According to r²SCAN+rVV10+SOC, 4H hexagonal Ag (remark: doubtful: the k-mesh, or the interpolation on it, may be too coarse) has an electronic density of states near the Fermi level (within about 0.4 eV) of 0.266 states/eV per atom.